DFT results

DD-RSH-CAM gives a H interstitial defect in Sn₉TiO₂₀ [C2/m] (remark: further charges may be stable) a trap depth Ec − Et (+1/0) of 0.60 eV.

r2SCAN with HSE06 band edges gives a Si-on-vanadium substitution in columbite-type magnesium metavanadate [Pbcn] (remark: further charges may be stable) a trap level Et − Ev (+2/0) of 0.84 eV.

HSE06 + spin-orbit coupling predicts that electrons in Rb3CuO2 [P21/c] has a thermoelectric power (TEP) at 900 K with doping of 1e+21 per cubic centimetre of -59 μV/K.

r2SCAN + spin-orbit coupling gives NiIr3 [Cmmm] a Ni orbital moment for magnetization along the b axis of 0.035 μB and a μ_orb of Ni (spins ∥ c) of 0.017 μB.

r²SCAN gives Pt₅HfSi [P4/mmm] a main component Vzz of the EFG tensor at Hf of -1.07 ×10²¹ V/m², a magnitude of e²qQ/h at the Hf site of 87.1 MHz and a highest ν_NQR(Hf) of 18.7 MHz.

r2SCAN+U predicts that CoP2O7 [P21] has a main component Vzz of the EFG tensor at Co of -14.3 ×10²¹ V/m², a cobalt electric field gradient (EFG) asymmetry parameter of 0.13, a magnitude of e²qQ/h at the Co site of 145 MHz and a highest ν_NQR(Co) of 31.1 MHz.

r2SCAN + spin-orbit coupling predicts that VCrCsCl₆ [P312] has a μ_orb of Cr (spins ∥ c) of -0.016 μB.

r2SCAN with HSE06 band edges predicts that a La-on-Ba substitution in Cu₂BaO₂ [I4₁/amd] (remark: further charges may be stable) has a trap level Et − Ev (+1/0) of 2.56 eV.

PBE0 gives the vacancy-vacancy pair (V(O)–V(O)) in rhombohedral perovskite lanthanum aluminate a trap level Et − Ev (+4/+2) of 3.78 eV, a trap level Et − Ev (+2/+1) of 4.04 eV and a trap level Et − Ev (+1/0) of 4.33 eV.

r²SCAN gives Y4RuIn3 [P4/mmm] a ρλ product along the least favorable axis of 25.6 ×10⁻¹⁶ Ω m².

r²SCAN predicts that Co₃FeP₄ [Pm] has a universal anisotropy factor AU of 0.18.

r2SCAN + spin-orbit coupling gives AlPd₆Mo [P4/mmm] a magnetocrystalline anisotropy K of 0.11 MJ/m³ and an E_MCA of 0.079 meV per magnetic atom.

r²SCAN predicts that InGa3N4 [Cm] (remark: signs depend on the cell's orientation) has a second-harmonic generation coefficient d33 of -1.16 pm/V and a second-harmonic generation coefficient d13 of -0.06 pm/V.

r2SCAN+rVV10 with HSE06 band edges predicts that monoclinic Bi₂In₄S₉(100) covered by rhombohedral BiI₃(01-12) (remark: this method missed its lab check) has a band offset CBM(BiI₃) − CBM(Bi₂In₄S₉) of 0.26 eV.

r²SCAN gives Pt₂Pd₃Ba [P6/mmm] a highest ν_NQR(Pd) of 14.0 MHz, a main component Vzz of the EFG tensor at Pt of -8.69 ×10²¹ V/m² and a platinum electric field gradient (EFG) asymmetry parameter of 0.00.

r2SCAN + spin-orbit coupling gives FeAl (iron monoaluminide) [Imma] a magnetocrystalline anisotropy K of 0.67 MJ/m³ and an E_MCA of 0.11 meV per magnetic atom.

r2SCAN + spin-orbit coupling gives Fe₁₀ZrY [Pmmm] a μ_orb of Y (spins ∥ c) of -0.006 μB, a μ_orb of Zr (spins ∥ c) of -0.020 μB, an Y orbital moment for magnetization along the b axis of -0.005 μB and a Zr orbital moment for magnetization along the b axis of -0.021 μB.

r2SCAN + spin-orbit coupling predicts that NiCo₄ [Immm] has a magnetocrystalline anisotropy K of 0.018 MJ/m³ and an E_MCA of 0.0012 meV per magnetic atom. In the lab, Co0.8Ni0.2 (alloy, hcp, P63/mmc) shows a magnetic anisotropy constant of 0.17 MJ/m³ (single crystal, K1 (Ku1), minor fcc phase present, torque magnetometry).

HSE06 predicts that InCe₂K₂S₆ [C2/m] has a size of the largest magnetic moment inside any cerium atomic sphere of 0.99 μB.

HSE06 + spin-orbit coupling predicts that holes in InS [P63/mmc] has a thermoelectric power (TEP) at 600 K with doping of 1e+21 per cubic centimetre of 53 μV/K.

r²SCAN predicts that La2Sc2Si2N [I4/mmm] has an E_hull of 0.0 meV atom⁻¹, an E_coh of 5.51 eV/atom, an electronic DOS g(EF) of 0.30 per eV per atom and a bare linear specific-heat coefficient γb of 4.97 mJ/(mol K²).

r2SCAN with hybrid band edges gives the a-Al₀.₇Si₀.₃O₀.₃₇N₀.₈₆/GaN interface (remark: a learned potential made the glass; this method missed its lab check) a band offset VBM(GaN) − VBM(Al₀.₇Si₀.₃O₀.₃₇N₀.₈₆) of -0.119 eV.

r2SCAN+rVV10 with dielectric-dependent hybrid r2SCAN band edges gives cubic AlP(110) covered by cubic Ge(110) (remark: this method missed its lab check) a band offset CBM(Ge) − CBM(AlP) of 0.02 eV.

r²SCAN gives Sm₂O₃ (samarium oxide) [Ia-3] an E_form of -3.72 eV/atom. As measured, Sm2O3 (Ia-3) has a formation enthalpy of -1830 kJ/mol (C-type cubic (bixbyite), 298 K).